DFT results

When hexagonal Ac3RhIr2Sn3 in No. 189 (element: Ir) is calculated with DFT-r2SCAN, the mean screening shift of Ir 4f7/2 is 0.22 eV. When cubic K4Mg4H3F9 in No. 223 is calculated with DFT-r2SCAN, the density is 2.80 g/cm³, the energy above competing phases is 12 meV/atom and the cohesive energy is 4.02 eV/atom. We ran PBEsol, Reuss's bound at 300 K on ZrOsP in P-62m and found that its Reuss bulk modulus at 300 K by PBEsol is 239 GPa. We ran DFT-r2SCAN on orthorhombic Ti2TcB4 in No. 44 and found that its resistivity at 300 K is 29.0 μΩ cm. When La2IrI in R-3m is calculated with DFT-r2SCAN, the resistivity at 300 K of a square wire 8 nm wide in r2SCAN is 78.0 μΩ cm. When tetragonal TlGaSe2 in No. 140 is calculated with HSE06+D3, the formation energy is -0.66 eV/atom. We ran DFT-r2SCAN on monoclinic Ra2IBrF2 in No. 11 and found that its volume is 29.5 Å³/atom. We ran DFT-r2SCAN on hexagonal Ti2GeN in No. 194 and found that its phonon-limited resistivity at 300 K along the best direction in r2SCAN is 15.57 μΩ cm, its ratio of the highest to the lowest resistivity by direction in r2SCAN is 2.69, its phonon-limited resistivity at 77 K by Ziman's formula in r2SCAN is 2.08 μΩ cm, its rise of the phonon-limited resistivity with temperature at 300 K in r2SCAN is 0.416 % per K, its Drude lifetime of the electrons at 300 K in r2SCAN is 9.1 fs and its plasma energy in r2SCAN is 5.21 eV. We ran Boltzmann equation in PET-MAD (on a structure that the potential relaxed and DFT didn't) on NaCuRe2N4 in R-3m (temperature: 300) and found that its mean lattice thermal conductivity at 300 K by the Boltzmann equation in a learned potential is 62.10 W/(m K), its mean lattice thermal conductivity with one isotope of each element at 300 K by the Boltzmann equation in a learned potential is 66.10 W/(m K), its mean width of the phonons, as a share of their frequency, at 300 K by the Boltzmann equation in a learned potential is 0.7 % and its free path beyond which half of the heat is carried at 300 K by the Boltzmann equation in a learned potential is 121.9 nm. We ran r²SCAN, of the electrons alone, at long wavelengths on monoclinic Na2NbWO5N in No. 7 and found that its birefringence is 0.053 and its refractive index is 2.353. When 1T-CoTe2 is calculated with r²SCAN+rVV10, the density is 7.74 g/cm³, the energy above competing phases is 21 meV/atom, the cohesive energy is 3.50 eV/atom and the states at Fermi level is 0.45 per eV per atom. In the lab, CoTe2 (marcasite, Pnnm) shows a density of 8 g/cm³ (from X-ray cell) and a cohesive energy of 3.1 eV per atom (atomization enthalpy at 298 K, emf cell). When hexagonal Ti2Ga2C in No. 194 (wavelength: 532, thickness: 10) is calculated with DFT-PBEsol, the least plasma energy over polarisations is 1.40 eV, the reflectance at 532 nm is 56 %, the plasmonic quality −ε1/ε2 at 532 nm is 0.02, the lightness L* is 79, the redness a* is -1 and the yellowness b* is 3. We ran rev-vdW-DF2 on Th2RuI2 in P-3m1 and found that its density is 8.27 g/cm³, its energy above competing phases is -86 meV/atom and its states at Fermi level is 0.20 per eV per atom. When tetragonal Cs3Cd2I2Br5 in No. 139 is calculated with r²SCAN+rVV10, the calculated band gap is 2.00 eV. When orthorhombic KLi2As in No. 59 (gap: HSE06, wavelength: 589, thickness: 500) is calculated with an independent-particle absorption spectrum (PBE, shifted to HSE06's gap), the calculated height of the onset of absorption above the band gap is 0.17 eV, the spread of the onset of absorption between polarisations is 0.89 eV, the absorption coefficient at 589 nm is 3.62 per μm and the limiting solar efficiency of a film 500 nm thick is 26.5 %. When orthorhombic KCuO2 in No. 63 is calculated with DFT-HSE06, the calculated least direct gap is 3.35 eV. We ran DFT-HSE06 on KNbO3 in R3 and found that its calculated least direct gap is 5.04 eV. We ran DFT-r2SCAN on trigonal LiHgAlF6 in No. 163 and found that its formation energy is -2.97 eV/atom. We ran r²SCAN+rVV10 on orthorhombic LiAu2I3 in No. 20 and found that its magnetic moment is 0.00 μB/atom. When hexagonal CaTaN2 in No. 194 (wavelength: 555, thickness: 200) is calculated with PBEsol, for the best-conducting or the mean polarisation, the energy of the lowest plasmon for the best-conducting or the mean polarisation is 1.81 eV. When rhombohedral Ca2PdTiO6 in No. 146 is calculated with DFT-r2SCAN, the density is 4.44 g/cm³, the energy above competing phases is 82 meV/atom and the cohesive energy is 5.49 eV/atom. We ran r²SCAN+D4 on hexagonal (POBr3)(Br2)3 in No. 173 and found that its magnetic moment is 0.00 μB/atom. When orthorhombic AgIn3Se5 in No. 21 is calculated with r²SCAN+rVV10, the electron effective mass is 0.13 m_e. We ran PBEsol, for the best-conducting or the mean polarisation on tetragonal LiMg4InSn in No. 123 (wavelength: 250, thickness: 10) (remark: above a zero of ε1 at 0.70 eV that is too damped to count) and found that its energy of the lowest plasmon for the best-conducting or the mean polarisation is 11.29 eV. We ran DFT-r2SCAN on BaSn4O2(BO3)2 in C2/c and found that its density is 4.55 g/cm³, its energy above competing phases is 134 meV/atom and its cohesive energy is 5.33 eV/atom. We ran DFT-r2SCAN on tetragonal LaYTc4Si4 in No. 123 and found that its formation energy is -0.64 eV/atom. We ran Boltzmann equation in PET-MAD, on a structure that the potential relaxed and DFT didn't on NbOI2 in C2 (temperature: 300) and found that its mean lattice thermal conductivity at 300 K by the Boltzmann equation in a learned potential is 8.38 W/(m K), its lattice thermal conductivity in its best direction at 300 K by the Boltzmann equation in a learned potential is 14.25 W/(m K), its lattice thermal conductivity in its worst direction at 300 K by the Boltzmann equation in a learned potential is 0.53 W/(m K), its ratio of the best direction's lattice thermal conductivity to the worst's at 300 K by the Boltzmann equation in a learned potential is 26.93, its mean lattice thermal conductivity with one isotope of each element at 300 K by the Boltzmann equation in a learned potential is 8.39 W/(m K) and its mean width of the phonons, as a share of their frequency, at 300 K by the Boltzmann equation in a learned potential is 1.3 %. We ran r²SCAN, of the electrons alone, at long wavelengths on triclinic TlC4N3 in No. 2 and found that its refractive index is 1.743 and its birefringence is 0.326. We ran DFT-r2SCAN on Rb2ScInO4 in P-3m1 and found that its density is 5.44 g/cm³, its energy above competing phases is 4 meV/atom and its cohesive energy is 4.74 eV/atom. When trigonal GaSnSbO6 in No. 149 is calculated with DFT-HSE06, the calculated band gap is 3.07 eV. When orthorhombic Y2SiO4Se in No. 57 is calculated with DFT-HSE06, the volume is 14.0 Å³/atom. When hexagonal TlRaLaBr6 in No. 174 is calculated with r²SCAN+rVV10, the formation energy is -2.08 eV/atom.